Computed values

With DFT-HSE06, we obtain for monoclinic Lu3ScC3 in Cc a formation energy per atom of -0.48 eV atom⁻¹.